According to r²SCAN+rVV10, trigonal As1 F6 Hg3(10-10) (P-31m, no. 162) has a surface energy of 0.40 J/m².
According to r²SCAN+rVV10, orthorhombic Ca1 Ge4 O12 Y2 (Cmme, no. 67) has a bulk modulus of 127 GPa.
At the r²SCAN level, orthorhombic Ni1 Si1 Ta1 (Pnma, no. 62) shows a formation energy of -0.71 eV per atom.
At the r²SCAN+rVV10 level, Er4O4S3 (Amm2) shows a shear modulus of 54 GPa and a Young's modulus of 140 GPa.
According to HSE06, Mg2In2Te5 (P-3m1) has a calculated band gap of 1.13 eV.
According to Boltzmann equation in r²SCAN+rVV10, with Ca's mass set to 24.3, monoclinic Ca3 S1 Se2 (Cc, no. 9) (temperature: 300, mass of: Ca, mass: 24.3) has a share of the heat-carrying phonons' scattering that is by four-phonon collisions at 300 K by the Boltzmann equation in r2SCAN, with one element's mass changed of 9.2 %, a free path beyond which half of the heat is carried at 300 K by the Boltzmann equation in r2SCAN, with one element's mass changed of 20.1 nm, a lattice thermal conductivity along a at 300 K by the Boltzmann equation in r2SCAN, with one element's mass changed of 3.17 W/(m K), a lattice thermal conductivity along b at 300 K by the Boltzmann equation in r2SCAN, with one element's mass changed of 2.74 W/(m K) and a lattice thermal conductivity along c at 300 K by the Boltzmann equation in r2SCAN, with one element's mass changed of 3.17 W/(m K).
According to r²SCAN, hexagonal Co3 H2 Sb3 Zr3 (P-62m, no. 189) has a magnetic moment of 0.18 μB per atom.
At the phonons at Γ and the response to a field (r²SCAN+rVV10) level, monoclinic Be2 Mg1 Te3 (Cc, no. 9) shows a static permittivity, as AMSET was given it of 8.2 and a polar phonon's effective energy of 45 meV.
According to r²SCAN, cubic Pd1 Sc4 Zn3(211) (Im-3m, no. 229) has a surface energy of 1.54 J/m².
At the HSE06 level, monoclinic Ga3 N4 Y1 (Cm, no. 8) shows a volume of 13.0 Å³ per atom.
According to r²SCAN, tetragonal Fe7 Mn6 (I4/mmm, no. 139) has a largest atomic moment of 3.81 μB, a magnetisation of 0.00 T, a size of the spin polarisation at Fermi level of 0.00 % and a lead of parallel spins over the best other order of -117.4 meV per magnetic atom.
At the r²SCAN level, monoclinic Ac1 C1 Cl1 N2(012) (P2_1/m, no. 11) shows a surface energy of 0.63 J/m².